Simulation summary

With GGA-PBE, we obtain for SnC3Si8 (Cm) a volume of 17.2 Å³/atom.

With PET-OMAD-S (machine-learned potential), we obtain for a cadmium-on-indium substitution in gold indium telluride (AuInTe2) (P3m1) (1 in 9) a substitution energy of -0.32 eV.